Calculated properties

LAK ΔSCF on r2SCAN geometries gives the nearest metal to an H on metal at interstitial H (charge -1) in amorphous InGaZnO4 cooled from the melt at 3 K/ps (remark: not checked against measurements; a learned potential made the glass; without the cell's charged background, about 0.2 eV higher per unit of positive charge; some sites include a lasting rearrangement of the glass; most sites probably have a lower form) a relative Zn 2p binding energy (Zn mean in the defect-free film set to zero), mean across the 6 sites with 4 O + 1 H coordination of -0.04 eV.
LAK ΔSCF on r2SCAN geometries predicts that a Zn atom (neighbours O at 1.92, 2.06 and 2.28 Å; H at 1.55 Å; nearest metal Zn at 3.26 Å; 1.55 Å from the defect) at interstitial H (charge -1; as H on metal; nearest metals Zn at 1.6 Å, Ga at 2.9 Å, Zn at 3.0 Å, Zn at 3.2 Å and Ga at 3.4 Å) in amorphous Ga-Zn-O with Ga:Zn = 1:2 (remark: not checked against measurements; a learned potential made the glass; usually not the lowest form at this charge; without the cell's charged background, about 0.2 eV higher per unit of positive charge) has an EB(Zn 2p) − ⟨EB(Zn 2p, defect-free film)⟩ of -0.32 eV.
LAK ΔSCF on r2SCAN geometries predicts that a Zn atom (neighbours O at 1.92, 1.93, 1.94 and 2.05 Å; nearest metal Ga at 2.97 Å) in amorphous Ga-Zn oxide (Ga:Zn = 2:1) (defect-free, quenched sample 8) (remark: not checked against measurements; a learned potential made the glass) has an EB(Zn 2p) − ⟨EB(Zn 2p, defect-free film)⟩ of -0.15 eV.
r2SCAN ΔSCF gives a Zn atom (with a share of the trapped electrons; neighbours O at 2.00, 2.08 and 2.18 Å; nearest metal Zn at 2.53 Å; 1.83 Å from the defect) at an O vacancy holding one H (charge -1; as H on metal; the missing O was bonded to 4 Zn; nearest metals Zn at 1.7 Å, Zn at 1.8 Å, Zn at 1.9 Å, Zn at 2.1 Å and Zn at 3.2 Å) in amorphous In-Zn-O with In:Zn = 1:5 (remark: not checked against measurements; a learned potential made the glass; it may ionize in a larger cell; metals trap two of the electrons, and in HSE06 such forms are almost never as stable as charge +1; without the cell's charged background, about 0.2 eV higher per unit of positive charge) an EB(Zn 2p) − ⟨EB(Zn 2p, defect-free film)⟩ of -0.32 eV.